Simulation summary

When Hf incorporated on the Si sublattice paired with an O interstitial in alpha-quartz SiO2 (charge -1, spin 1/2, about C1 symmetry, nucleus: Si with 4 O at 1.59 to 1.63 Å, 2.96 Å from the atom with the most spin) is calculated with PBEsol on HSE06 geometries, the spin density integrated over the atom's Voronoi cell is 0.000 electrons.

We ran r²SCAN on HSE06 geometries on B incorporated on the Si sublattice paired with interstitial H in 4H-SiC (4H polytype, charge -1, spin 1/2, on the hexagonal site of Si, about C3v symmetry, nucleus: C with 4 Si at 1.88 to 1.89 Å, 3.55 Å from the atom with the most spin, mean of 3 alike) and found that its spin density integrated over the atom's Voronoi cell is 0.003 electrons.

When Ge incorporated on the Si sublattice paired with a Si vacancy defect in beta-Si3N4 (space group P63/m, #176) (charge -1, spin 1/2, about C1 symmetry, nucleus: Si with 4 N at 1.69 to 1.75 Å, 1.69 Å from the atom with the most spin) is calculated with r²SCAN on HSE06 geometries, the spin density integrated over the atom's Voronoi cell is -0.004 electrons.

When interstitial Ir in Si (charge 0, spin 1/2, about Cs symmetry, nucleus: Si with 4 Si at 2.33 to 2.52 Å and 1 Ir at 2.44 Å, 3.96 Å from the atom with the most spin, mean of 2 alike) is calculated with PBEsol on HSE06 geometries, the spin density integrated over the atom's Voronoi cell is 0.026 electrons.

We ran r²SCAN on HSE06 geometries on the nitrogen-vacancy (NV) center in C (space group Fd-3m, #227) (charge -2, spin 1/2, about Cs symmetry, nucleus: C with 3 C at 1.48 to 1.51 Å, with the most spin, mean of 2 alike) and found that its spin density integrated over the atom's Voronoi cell is 0.388 electrons.

We ran DD-PBE0 on HSE06 geometries on a vacancy of In next to a vacancy of P in zinc-blende InP (space group F-43m) (charge -1, spin 1/2, about C3v symmetry, nucleus: P with 4 In at 2.53 to 2.58 Å, 2.53 Å from the atom with the most spin, mean of 3 alike) (remark: this charge is never the stable one) and found that its spin density integrated over the atom's Voronoi cell is 0.034 electrons.

We ran r²SCAN on HSE06 geometries on a gallium–phosphorus divacancy in Ga1 P1 (charge +1, spin 1/2, about Cs symmetry, nucleus: Ga with 4 P at 2.34 to 2.38 Å, 2.35 Å from the atom with the most spin, mean of 2 alike) and found that its spin density integrated over the atom's Voronoi cell is 0.011 electrons.

We ran DD-PBE0 on HSE06 geometries on Fe incorporated on the Hf sublattice in monoclinic HfO2 (charge -1, spin 5/2, about C1 symmetry, nucleus: Fe with 6 O at 1.96 to 2.30 Å, part of the defect and with the most spin) and found that its spin density integrated over the atom's Voronoi cell is 4.286 electrons.

We ran PBEsol on HSE06 geometries on Si on Ga's site next to Zn on Ga's site in InGaZnO4 (space group P2/m) (Ga and Zn ordered in rows, charge +1, spin 1/2, about C1 symmetry, nucleus: Zn with 5 O at 1.95 to 2.17 Å, part of the defect, 2.15 Å from the atom with the most spin) and found that its spin density integrated over the atom's Voronoi cell is 0.008 electrons.

When Al incorporated on the Si sublattice paired with interstitial H in N2 O1 Si2 (space group Cmc21, #36) (charge -1, spin 1/2, about C1 symmetry, nucleus: N with 2 Si at 1.68 Å and 1 Al at 1.84 Å, 2.46 Å from the atom with the most spin) is calculated with r²SCAN on HSE06 geometries (remark: this charge is never the stable one), the spin density integrated over the atom's Voronoi cell is 0.054 electrons.

When the divacancy in Ge (at the measured lattice, charge -3, spin 1/2, about C1 symmetry, nucleus: Ge with 4 Ge at 2.45 to 2.52 Å, 2.52 Å from the atom with the most spin) is calculated with r²SCAN on HSE06 geometries (remark: probably depends on the cell's size; sensitive to the k-mesh), the spin density integrated over the atom's Voronoi cell is 0.043 electrons.

We ran DD-PBE0 on HSE06 geometries on an arsenic–gallium divacancy in As1 Ga1 (charge +1, spin 1/2, about Cs symmetry, nucleus: Ga with 4 As at 2.45 to 2.47 Å, 2.45 Å from the atom with the most spin) (remark: sensitive to the k-mesh) and found that its spin density integrated over the atom's Voronoi cell is 0.010 electrons.

When an O vacancy defect in rutile TiO2 (space group P42/mnm, #136) (charge +1, spin 1/2, about Cs symmetry, nucleus: Ti with 5 O at 1.75 to 1.98 Å, 2.84 Å from the atom with the most spin) is calculated with hybrid DFT (HSE06) (remark: the defect's images may have set the spin's place; its structure isn't quite that of the measured centre), the spin density integrated over the atom's Voronoi cell is 0.061 electrons, the atomic s spin population ρs (PAW sphere) is 0.002 electrons and the atomic d spin population ρd (PAW sphere) is 0.058 electrons.

When an O interstitial paired with an O interstitial in ordered Hf0.5Zr0.5O2 (space group Pc, #7) (polar orthorhombic phase, Hf and Zr in alternate (001) planes, charge -1, spin 1/2, about C1 symmetry, nucleus: Hf with 7 O at 2.06 to 2.24 Å, 2.06 Å from the atom with the most spin) is calculated with hybrid DFT (HSE06) (remark: this charge is never the stable one), the spin density integrated over the atom's Voronoi cell is -0.009 electrons, the p-orbital spin population in the atom's PAW sphere is -0.001 electrons and the atomic d spin population ρd (PAW sphere) is -0.009 electrons.

When C incorporated on the N sublattice paired with a N vacancy defect in Al1 N1 (charge +1, spin 1/2, about Cs symmetry, nucleus: Al with 4 N at 1.87 to 1.91 Å, 2.98 Å from the atom with the most spin, mean of 2 alike) is calculated with PBEsol on HSE06 geometries, the spin density integrated over the atom's Voronoi cell is 0.003 electrons.

When Al on La's site in hexagonal La2O3 (space group P-3m1) (charge -1, spin 1/2, about Cs symmetry, nucleus: La with 7 O at 2.34 to 2.88 Å, 3.74 Å from the atom with the most spin) is calculated with DD-PBE0 on HSE06 geometries (remark: the cell is far too small for this state), the spin density integrated over the atom's Voronoi cell is 0.105 electrons.